Simulation summary

We ran DD-PBE0 on HSE06 geometries on the lanthanum–silicon complex (La$_{\mathrm{Hf}}$–Si$_{\mathrm{Hf}}$) in monoclinic hafnia (#14) (charge 0, spin 1/2, about C1 symmetry, nucleus: O with 1 Si at 1.74 Å, 1 Hf at 2.26 Å and 1 La at 2.60 Å, 2.1 Å from the atom with the most spin) (remark: a lower, rearranged state exists) and found that its isotropic ¹⁷O hyperfine coupling a is -74.7 MHz, its axial ¹⁷O hyperfine coupling b (A∥ = a + 2b) is -68.7 MHz, its quadrupole coupling eQVzz/h of ¹⁷O is 7.21 MHz and its net spin on the atom (in its Voronoi cell) is 0.415 electrons.

When the band of the bend of OH bonded to two La (mixed with the bend of OH bonded to three La; the 3rd highest in wavenumber of 3 such; one mode per cell) at the reacting site before the step O-H* + HfCl4 → O-HfCl3* + HCl on hydroxylated (0001) surface of hexagonal La$_{2}$O$_{3}$ with 10.0 OH groups per square nanometer (computational cell 1.2 nm² in area) is calculated with PBEsol (remark: not checked against measurements; one of several forms of this termination), the infrared intensity (per cell, field normal to the surface) is 19 km/mol.

We ran RPBE//r2SCAN+rVV10 on the reaction P(SiH3)3(g) + Cl* → P(SiH3)2* + SiH3Cl(g) (exchange with a surface group; the two bonds swap partners) at a surface Si atom on Cl-covered Si(001)-2×1 (2.36 nm² cell) (remark: not checked against measurements; includes a rearrangement after desorption) and found that its desorption energy of the gaseous product is -1.54 eV.

We ran G0W0@ωB97X-D3(BJ)//ωB97X-D3(BJ) on gaseous (COF)2 (name: oxalyl fluoride) (remark: not checked against measurements) and found that its binding energy of occupied level 11 (counted from the highest, with levels of like energy grouped) is 20.8 eV, its binding energy of occupied level 12 (counted from the highest, with levels of like energy grouped) is 22.1 eV, its binding energy of occupied level 13 (counted from the highest, with levels of like energy grouped) is 24.7 eV, its binding energy of occupied level 14 (counted from the highest, with levels of like energy grouped) is 34.8 eV and its binding energy of occupied level 15 (counted from the highest, with levels of like energy grouped) is 40.2 eV.

When diffusion of the pair of substitutional P and a vacancy on Ni sites along the (110) twin boundary in MnP-type NiSi is calculated with r²SCAN (remark: not checked against measurements; the defect's lowest form includes an antisite, and might come apart), the segregation energy from the same defect in bulk NiSi (negative if bound) is -0.87 eV.

When the boron–fluorine complex (B$_{\mathrm{C}}$–F$_{\mathrm{i}}$) in 4H-silicon carbide (4H polytype, charge -1, spin 1/2, on the quasi-cubic site of C, about Cs symmetry, nucleus: B with 4 Si at 1.91 to 2.03 Å and 1 F at 2.14 Å, part of the defect and with the most spin) is calculated with HSE06 (remark: this charge is never the stable one; in a test radical the isotropic part was over 25% off the all-electron value), the isotropic ¹¹B hyperfine coupling a is 28.2 MHz and the axial ¹¹B hyperfine coupling b (A∥ = a + 2b) is 30.1 MHz.

When Pb on Zn's site in wurtzite ZnO (P63mc) (charge +1, spin 1/2, about C3v symmetry, nucleus: Zn with 4 O at 1.97 to 1.98 Å, 5.24 Å from the atom with the most spin) is calculated with DD-PBE0 on HSE06 geometries, the quadrupole coupling eQVzz/h of ⁶⁷Zn is 1.90 MHz and the net spin on the atom (in its Voronoi cell) is 0.001 electrons.

We ran r²SCAN on H diffusion along the coincidence interface of Cu(111) with N-terminated wurtzite AlN(000-1) (surface cell ratio 13:9, misorientation 13.9°, ε1 = -2.2% and ε2 = -2.2% in AlN) (remark: this method missed its lab check; an idealized interface; some host atoms leave their sites in the lowest form; the cell's two interfaces act on each other across the thin layer) and found that its activation energy including any defect formation (along [-101]) is 1.01 eV, its activation energy including any defect formation (along [1-21]) is 1.01 eV, its activation energy in the easiest direction minus the bulk's is 0.65 eV and its activation energy in the easiest direction minus the bulk's, plus the segregation energy is -0.40 eV.

When polar o-Hf$_{0.5}$Zr$_{0.5}$O$_{2}$ with 3.12% of the cations replaced by Ba and 1.56% of the O sites left vacant as compensation ((111)-oriented film at +2% epitaxial strain, biaxial, one Zr$_{16}$Hf$_{15}$BaO$_{63}$ special quasirandom structure, uniform switching in which polar layers become spacers and vice versa) is calculated with PBEsol (remark: the same calculation in r2SCAN+rVV10 missed its lab check; another path to the same state is lower; real films switch at far lower fields), the intrinsic coercive field from the path's steepest slope (forward) is 11.7 MV/cm and the intrinsic coercive field from the path's steepest slope (backward) is 11.5 MV/cm.

We ran HSE06-D3(BJ)//r2SCAN+rVV10 on the reaction O-H* + ZrCp(NMe2)3 → O-Zr(C5H5)(NMe2)2* + HNMe2 (first ligand exchange) on OH-terminated amorphous InGaZnO$_{4}$ (6.9 OH nm⁻²) (simulation box cross-sectional area: 1.16 nm2) (remark: one patch of a glass that a learned potential made) and found that its calculated gap of the thin slab with its surface states (before the step) is 3.00 eV, its highest occupied level of the slab (before the step, relative to vacuum) is -6.69 eV, its lowest unoccupied level of the slab (before the step, relative to vacuum) is -3.68 eV, its calculated gap of the thin slab with its surface states (at the transition state) is 2.48 eV, its calculated gap of the thin slab with its surface states (after the step, with any gaseous product gone) is 2.66 eV and its highest occupied level of the slab (after the step, with any gaseous product gone, relative to vacuum) is -5.68 eV.

When a single Zn adatom at a type-A step edge (square microfacet) of Al(111) is calculated with transition-state theory on PBEsol with r2SCAN+rVV10's prefactor (remark: the same calculation in r2SCAN+rVV10 missed its lab check on barriers; only a scale, as the barrier is under 3 kT), the rate per path of hopping on the terrace (25 °C) is 2.8e+11 s⁻¹, the rate per path of hopping on the terrace (100 °C) is 3.9e+11 s⁻¹, the rate per path of hopping on the terrace (250 °C) is 5.7e+11 s⁻¹ and the rate per path of hopping on the terrace (400 °C) is 7e+11 s⁻¹.

We ran PBEsol on r2SCAN geometries on Ir solute in hexagonal vanadium mononitride (VN) (#187) (element-rich limits at μ$_{i}$ = μ$_{i}$(pure element) or where a vacancy formation energy reaches zero, other compounds neglected) (remark: not checked against measurements; this route is in doubt) and found that its equilibrium activation energy of diffusion as an interstitial, from its most stable site (V-rich) is 9.47 eV and its equilibrium activation energy of diffusion as an interstitial, from its most stable site (N-rich) is 12.22 eV.

We ran PBEsol at r2SCAN's lattice on a beryllium interstitial in gallium(III) nitride (GaN) (charge +2, C3v symmetry, local vibrational mode: the highest of 3, 2-fold degenerate) and found that its harmonic wavenumber is 812 cm-1.

We ran HISS on interstitial N in HfZrO4 (Pc) (net spin 1 μB at charge -2 and 0 μB at charge -3) (remark: one charge is never the lowest (negative U); the same atoms are lower as another defect; such values missed their lab check) and found that its emission width at 0 K (electron capture at charge -2) is 0.61 eV.

When substitutional zinc on the gallium site in CuAu-type In$_{0.5}$Ga$_{0.5}$As (ordered phase of the alloy, minimum-energy defect configuration at each q) is calculated with DD-r2SCAN (remark: not checked against measurements), the lowest principal value of the elastic dipole (positive if it expands the crystal) (charge -1, Fermi level at the valence band top) is -1.1 eV, the middle principal value of the elastic dipole (positive if it expands the crystal) (charge -1, Fermi level at the valence band top) is -1.1 eV and the highest principal value of the elastic dipole (positive if it expands the crystal) (charge -1, Fermi level at the valence band top) is 1.0 eV.

We ran BEEF-vdW on rev-vdW-DF2 geometries on an ordered monolayer of the phosphonic acid C12H27O3P (R-PO(OH)2 → RPO3H* + ½ H2, R = dodecyl) on bare Ru(0001) (3.97 molecules per nm², 1 per cell) (remark: not checked against measurements) and found that its reaction energy per molecule (from the uncoated surface and the gas, negative if favourable) is -2.29 eV and its work function of the uncoated surface is 5.23 eV.

We ran HSE06 on the nitrogen–fluorine complex (N$_{\mathrm{O}}$–F$_{\mathrm{i}}$) in quartz (silicon dioxide) (#154) (spin magnetic moments of 1 and 0 μB in charge states +1 and 0, respectively) (remark: such energies were too low in their lab check) and found that its vertical emission energy if radiative (electron capture at charge +1) is 4.52 eV, its vertical photoionization energy (electron release from charge 0) is 7.54 eV, its vertical emission energy if radiative (hole capture at charge 0) is 0.29 eV and its vertical photoionization energy (hole release from charge +1) is 3.30 eV.

We ran harmonic transition-state theory on optB88-vdW//rev-vdW-DF2 on CH$_{3}$CH$_{2}$I(ads) → CH$_{3}$CHI(ads) + H(ads) on Mo(110) at a CH$_{2}$CHCH$_{2}$ precoverage of 2.7 nm⁻² (slab area 1.12 × 10⁻¹⁴ cm² per cell) (remark: the same calculation in rev-vdW-DF2 missed its lab check on clean surfaces' barriers; the barrier may be too high, as the path starts above the reactants' lowest state; any barrier to entering the layer is left out; may be too fast, as any rise to the separated fragments isn't counted; a reactant or product has no intact minimum; further bonds break past the saddle) and found that its log10 of the reaction probability per collision from the gas (300 °C, if the layer doesn't block it) is -0.9.

We ran binary-encounter-Bethe (BEB) theory on G0W0 levels//ωB97X-D3(BJ) on gaseous ZrBr4 (name: zirconium tetrabromide) (remark: not checked against measurements) and found that its total electron-impact ionization cross section at 100 eV is 19.5 Å², its total electron-impact ionization cross section at 200 eV is 14.6 Å², its total electron-impact ionization cross section at 500 eV is 8.22 Å² and its total electron-impact ionization cross section at 1000 eV is 4.89 Å².

When the calcium–magnesium complex (Ca$_{\mathrm{Al}}$–Mg$_{\mathrm{Al}}$) in aluminum nitride (AlN) (charge +1, spin 3/2, about Cs symmetry, nucleus: N with 3 Al at 1.90 to 1.95 Å and 1 Ca at 2.23 Å, 3.76 Å from the atom with the most spin, mean of 2 alike) is calculated with PBEsol on HSE06 geometries (remark: a state with opposed spins is lower; the ground state is unsure), the isotropic ¹⁴N hyperfine coupling a is 4.43 MHz, the axial ¹⁴N hyperfine coupling b (A∥ = a + 2b) is 7.88 MHz, the quadrupole coupling eQVzz/h of ¹⁴N is 3.08 MHz and the net spin on the atom (in its Voronoi cell) is 0.516 electrons.

We ran harmonic transition-state theory on rev-vdW-DF2 on the reaction Si(CH3)2(CHCH2)* → Si(CH3)2* + CH2CH* on Al/Cu-terminated θ-CuAl2(101) (remark: this method missed its lab check on barriers) and found that its log10 of the forward rate constant in s⁻¹ (200 °C) is 8.7, its log10 of the forward rate constant in s⁻¹ (300 °C) is 9.6, its log10 of the forward rate constant in s⁻¹ (400 °C) is 10.2 and its log10 of the backward rate constant in s⁻¹ (300 °C, per site at unit coverages) is 9.7.

When the reaction Ga-O + H2S → Ga-SH + H-O of one molecule with one Ga-O bond in vitreous Ga$_{2}$O$_{3}$ (attack on Ga bonded to 5 O, cleaving one typical 1.85 Å bond to O that bridges 2 Ga at 126°) is calculated with r2SCAN+rVV10 (remark: a learned potential made the glass; other bonds change too), the zero-point correction to the energy of the molecule beside the bond before it reacts (relative to the free gas and the empty glass) is 0.14 eV.

When the copper–vacancy complex (Cu$_{\mathrm{Ga}}$–v$_{\mathrm{As}}$) in gallium(III) arsenide (GaAs) (charge +1, atom: Cu with 3 As at 2.30 Å, part of the defect) is calculated with PBEsol ΔSCF on r2SCAN geometries (remark: such values missed their lab check, which had only other elements; one k-point can split like atoms by about 0.3 eV), the core-level Cu 2p binding-energy shift (relative to Cu on Ga's site at charge -2) is 0.77 eV.

When Mo on Ti's site in rutile TiO2 (P42/mnm) (charge +1, spin 1/2, about Cs symmetry, nucleus: Ti with 6 O at 1.91 to 2.02 Å, 2.99 Å from the atom with the most spin, mean of 2 alike) is calculated with r2SCAN on HSE06 geometries (remark: its structure isn't quite that of the measured centre), the net spin on the atom (in its Voronoi cell) is 0.019 electrons.

We ran PBEsol ΔSCF on r2SCAN+rVV10 geometries on a surface Ge atom (bonded to 3 Ge, and to Cl of the adsorbate; 0.1 Å below the adsorbate-free surface's top heavy atom) beside the adsorbed product of the step Ge-H* + BCl3 → Ge-Cl* + BHCl2 on H-terminated Ge(100)-(2×1) (one H per dimer atom) (coverage = 0.78/nm2) (remark: a 3p hole stands in for the 3d one; the product may have lower forms) and found that its core-level Ge 3d5/2 binding energy (from the vacuum level of the adsorbate-free surface, calibrated to one measured line) is 34.24 eV and its core-level Ge 3d5/2 binding-energy shift (relative to the substrate's own line) is 0.53 eV.

We ran HSE06 on the chlorine–magnesium complex (Cl$_{\mathrm{O}}$–Mg$_{\mathrm{Al}}$) in alpha-aluminum oxide (charge +1, spin 1/2, about C1 symmetry, nucleus: Al with 6 O at 1.86 to 1.96 Å, 1.96 Å from the atom with the most spin) (remark: this charge is never the stable one; the isotropic part lacks core polarization) and found that its principal ²⁷Al hyperfine value (smallest in size) is -12.0 MHz, its principal ²⁷Al hyperfine value (middle in size) is -14.6 MHz and its principal ²⁷Al hyperfine value (largest in size) is -14.7 MHz.

When a Zn atom (bonded to 4 O; 2.41 Å from the defect) at interstitial H (charge -1; as a hydroxyl; nearest metals Zn at 2.4 Å, In at 2.5 Å, Zn at 2.6 Å, In at 2.8 Å and In at 3.1 Å) in amorphous In-Zn oxide (In:Zn = 2:1) is calculated with r²SCAN (remark: such values missed their lab check; a learned potential made the glass; metals trap two of the electrons, and in HSE06 such forms are almost never as stable as charge +1; includes a lasting rearrangement of the glass), the quadrupole coupling C_Q of ⁶⁷Zn is 10.6 MHz and the field-gradient asymmetry η is 0.85.

We ran RPBE//r2SCAN+rVV10 on the etch reaction ZnCl2(s) + 2 SMe2(g) → ZnCl2(SMe2)2(g) of bulk crystalline ZnCl$_{2}$ (Pna21) (remark: only r2SCAN+rVV10 has a lab check's verdict) and found that its overall reaction energy per atom removed is -0.36 eV.

We ran r²SCAN on the magnesium–hydrogen complex (Mg$_{\mathrm{C}}$–H$_{\mathrm{i}}$) in diamond (carbon) (ground-state structure at each charge state q) and found that its relaxation volume (charge 0) is 13.0 Å³, its slope of the formation energy with tensile biaxial strain in the (001) plane (charge 0, minimum over orientations) is -681 meV/%, its slope of the formation energy with tensile biaxial strain in the (001) plane (charge 0, maximum over orientations) is -596 meV/%, its slope of the formation energy with tensile strain under uniaxial stress along [110] (charge 0, minimum over orientations) is -381 meV/% and its slope of the formation energy with tensile strain under uniaxial stress along [110] (charge 0, maximum over orientations) is -237 meV/%.

When Os on V's site in V2N (P-31m) (rich limits set by the pure elements or spontaneous vacancies, ignoring other compounds) is calculated with optB86b-vdW on r2SCAN geometries (remark: not checked against measurements), the solution energy (V-rich, Os from bulk Os) is 2.43 eV and the solution energy (N-rich, Os from bulk Os) is 0.78 eV.

We ran DD-r2SCAN on F on O's site next to Ge on Zr's site in monoclinic ZrO2 (P21/c) (in its lowest form at each charge) (remark: not checked against measurements) and found that its relaxation volume (charge -1, Fermi level at the valence band top) is 9.6 Å³, its relaxation volume (charge -1, Fermi level at the conduction band bottom) is 9.3 Å³, its slope of the formation energy with tensile biaxial strain in the (001) plane (charge -1, Fermi level at the valence band top) is -89 meV/% and its slope of the formation energy with tensile strain under uniaxial stress along [100] (charge -1, Fermi level at the valence band top) is -88 meV/%.

When thermal ALD of RuAl on Al/Ru-terminated RuAl(110) from Ru(acac)3, then Al(CH3)3 (doses: 10 Pa for 2 s then 100 Pa for 10 s, with 5 s purges, acac: acetylacetonate) is calculated with a mean-field microkinetic model on RPBE//rev-vdW-DF2 (worse than guessing on published processes) (remark: this model missed its lab check; the precursor already loosens a ligand as it lands; the model has no sink for the precursor's carbon, so any that stays limits growth; no growth of RuAl, with solid C favoured; that may be false, as this functional puts deposition too far uphill; not yet steady), the net Al growth per cycle (300 °C) is 0.065 atoms/nm² and the net Ru growth per cycle (300 °C) is 0.00 atoms/nm².